In4S2Te3Se in P1
functional: HSE06
theoretical VBM–CBM gap: 1.85 eV

NbPt3 in Fmmm
functional: r²SCAN+rVV10
theoretical VBM–CBM gap: 0.00 eV

ZnMgO2 in Pmmn
functional: r²SCAN
theoretical VBM–CBM gap: 3.13 eV
expt.: Mg0.5Zn0.5O (alloy): band gap = 4.5 eV (film)

NaMg2GaO4 in I-42m
functional: PBEsol
theoretical VBM–CBM gap: 3.04 eV

ZrSi2N4 in R3m
functional: HSE06
theoretical VBM–CBM gap: 3.19 eV

monoclinic NaN3
functional: evGW@r²SCAN
theoretical VBM–CBM gap: 8.67 eV

Ca2IrPtZn in Cm
functional: r²SCAN
theoretical VBM–CBM gap: 0.00 eV

Hg4Se3S in Amm2, uniaxially strained by -4.5% along [010]
functional: PBEsol
theoretical VBM–CBM gap: 0.00 eV

CaZr2Ni2 in I4/mmm
functional: r²SCAN-L
theoretical VBM–CBM gap: 0.00 eV

VNICl3 in P-1
functional: mBEEF
theoretical VBM–CBM gap: 1.33 eV

SrMg2H6 in P4/mmm, at 8 GPa
functional: DD-r²SCANH
theoretical VBM–CBM gap: 4.92 eV

Ge4C in R3m, +3% biaxial strain parallel to (0001)
functional: r²SCAN+SOC
theoretical VBM–CBM gap: 0.00 eV

ReIr5 in Cmmm
functional: LDA
theoretical VBM–CBM gap: 0.00 eV

Ga4NAs3 in Amm2, lattice parameters set to Al4NAs3 values
functional: HSE06
theoretical VBM–CBM gap: 0.00 eV

In5Sb3S3 in Pmm2, on the lattice of In5Sb3Se3
functional: CAM-B3LYP
theoretical VBM–CBM gap: 2.79 eV

TaMo3Ru4Au4 in Imm2
functional: r²SCAN
theoretical VBM–CBM gap: 0.00 eV

Ta2RhSi2 in P4/mbm
functional: HSE06
theoretical VBM–CBM gap: 0.00 eV

SnPb3Se2Te2 in Fmm2
functional: M06-SX
theoretical VBM–CBM gap: 0.49 eV

Mg2Zn2SSe3 in P3m1
functional: r²SCAN
theoretical VBM–CBM gap: 2.16 eV

Na3TaS4 in P-43m
functional: PBEsol
theoretical VBM–CBM gap: 3.24 eV

MgAuZn in Pm
functional: HISS
theoretical VBM–CBM gap: 0.00 eV

PdS2Cl6 in P-1
functional: HSE12
theoretical VBM–CBM gap: 3.54 eV

CuIn2PSe2 in I-4m2, external pressure of 8 GPa
functional: AM05
remark: doubtful: the gap is so narrow that the bands may be crossed or inverted
theoretical VBM–CBM gap: 0.10 eV

Sc6AlGaSi4 in C2/m, +1.6% biaxial strain in the (001) plane, other dimensions held
functional: HSE06
theoretical VBM–CBM gap: 0.00 eV